Simulation summary

crystal & symmetry & system & expt. & method & remark & result \\
\hline
Rb2CrCl4 & I4/mmm & (100) surface, 12.4 Å film & - & DFT (PBEsol) & - & calculated band gap Eg 0.00 eV \\
AlInS₂Te & Cm, #8 & - & - & r²SCAN+D3(BJ)-ATM & - & average electron effective mass 0.27 m0 \\
wolframite-type MgWO4 & P2/c & Re substituting for Mg, 1 in 4 & - & r2SCAN meta-GGA & doubtful & largest single-site spin moment (m_max) 1.027 Bohr magnetons \\
CuIn₄Pd₂ & R-3m, #166 & neutral Cu antisite on the Pd site (Cu(Pd)), 28-atom cell, from the pure elements & - & HSE06 hybrid DFT & doubtful: it includes the strain energy of another functional's geometry & ΔEf 1.23 eV \\
CaSe₅Sn₄ & Immm, #71 & neutral Se-site vacancy (V(Se)) (site 1 of 3), 30-atom cell, from the pure elements & - & rev-vdW-DF2 & doubtful: it includes the strain energy of another functional's geometry & ΔEf 2.78 eV \\
S₄SnZr & Cm, #8 & atomically thin sheet, 4 layers & - & TM & - & conduction band minimum below the vacuum level 6.14 eV \\
InNbO4 & P2/c & (001) surface, 5.1 Å film & - & DFT (PBEsol) & - & calculated lowest direct band-gap energy E_dir 2.870 eV \\
ordered MoSe₀.₅Te₁.₅ & Cm, #8 & atomically thin sheet, 3 layers & - & rVV10 & doubtful & E_vac − E_VBM 5.22 eV \\
Y3Ru2Au & P4/mmm & - & - & HISS & - & calculated band gap Eg 0.00 eV \\
AsTe₂Tl(11-20) & R3m, #160 & 6.2 Å film & - & HSE06 hybrid DFT & - & average nearest-neighbor distance 2.741 angstrom; film thickness t from the outermost nuclear positions 4.706 angstrom; minimum interatomic distance 2.525 angstrom \\
AlMg₂NaS₂Se₂ & Fmm2, #42 & - & - & r2SCAN meta-GGA & - & shear modulus (VRH average) 15.22 GPa; Young's modulus (Voigt–Reuss–Hill average) 41.09 GPa; largest normal-mode wavenumber at the simulation cell's Brillouin-zone center 432.7 1/cm; νH 0.350; longitudinal sound velocity vl (polycrystalline) 4.924 km s⁻¹; transverse elastic wave velocity in the polycrystal 2.364 km s⁻¹ \\
Cu2O3 & Fdd2 & (110) surface, 11.2 Å film & - & r2SCAN meta-GGA & - & surface energy γ 1.53 J m⁻² \\
Al₄GaPt(110) & I4₁/amd, #141 & 6.3 Å film & - & HSE06 hybrid DFT & - & calculated band gap Eg 0.00 eV \\
AsRu₆Ti₅(001) & Immm, #71 & 12.9 Å film & - & r²SCAN+D3(BJ) & - & DOS within ~0.2 eV of EF 0.591 states/eV per atom \\
MoSe₂Te₂V & Pm, #6 & atomically thin sheet, 3 layers & - & r2SCAN meta-GGA & - & calculated band gap Eg 0.00 eV \\
HfPtGa & P-62c & In substituting for Ga, 1 in 12 & - & HSE06 hybrid DFT & - & substitutional energy 0.63 eV \\
Br₂Cl₄K₂Mo & C2/m, #12 & - & - & HSE06 hybrid DFT & - & length of lattice vector a 9.915 angstrom; length of lattice vector b 10.07 angstrom; cell parameter along the c axis 7.386 angstrom; ρ 2.909 g cm⁻³; average nearest-neighbor distance 2.632 angstrom; conventional unit cell angle β 132.6 deg \\
CaCuScSe₃(010) & P2₁/m, #11 & 7.7 Å film & - & HISS & - & calculated band gap Eg 2.82 eV \\
HgZn2Se2Te & P3m1 & neutral Zn vacancy (next to 1 Se and 3 Te), 24-atom cell, from the pure elements & - & DFT (PBEsol) & - & ΔEf 2.14 eV \\
Ca₃HfN₆Sn₂ & C2/m, #12 & - & - & r2SCAN meta-GGA & - & mean atomic volume 13.1 Å^3/atom \\
AlIn5Sb6 & P31m & - & - & PET-OMAD-S+D3(BJ) (machine-learned potential) & - & longitudinal sound velocity vl (polycrystalline) 3.590 km s⁻¹; transverse elastic wave velocity in the polycrystal 1.845 km s⁻¹; Debye temperature (elastic) 193.1 K \\
half-Heusler MnPtSn & F-43m & - & saturation moment per atom = 1.14 μB (C1b) & r2SCAN meta-GGA & - & total magnetic moment per atom 1.34 Bohr magnetons per atom \\
Sc5As2Se2 & Cmce & - & - & rev-vdW-DF2 & - & DOS within ~0.4 eV of EF 0.785 states/eV per atom \\
CoNi₂Pt & I4/mmm, #139 & Cu-for-Co substitution (Cu(Co)), 1 in 8 & - & r²SCAN+rVV10 & - & DOS within ~0.4 eV of EF 0.977 states/eV per atom; spin polarization near the Fermi level -70.93 %; net magnetic moment of the simulation cell (spin only) 30.05 Bohr magnetons; largest single-site spin moment (m_max) 2.095 Bohr magnetons \\